Computed values

- threefold-coordinated Si atom with one dangling bond and three Si neighbours, near the interface between SiO$_2$ and Si(001) (model no. 3), 0.8 Å into the Si from interface 2, total charge 0, reaction: Si• + HCl → Si-Cl + H: HSE06 (remark: one path at one site in one model; the start was held apart, and is no minimum; the released atom ends up bonded, not free; may include a change elsewhere in the stack; not checked against measurements) energy of the reaction-path starting point relative to the neutral dangling bond and HCl at infinite separation 1.03 eV
- Si dangling bond backed by two Si and one Ge near the SiO$_2$/Si$_{0.5}$Ge$_{0.5}$(001) interface, with the Si$_{0.5}$Ge$_{0.5}$ strained to Si, 0.8 Å into the Si0.5Ge0.5 from interface 2, total charge 0, reaction: Si• + HCl → Si-Cl + H: LC-ωPBE (remark: one path at one site in one model; the released atom ends up bonded, not free; not checked against measurements) energy of the reaction-path starting point relative to the neutral dangling bond and HCl at infinite separation 1.39 eV, ΔE$_{FS}$ vs. DB⁰ + HCl(g) 0.45 eV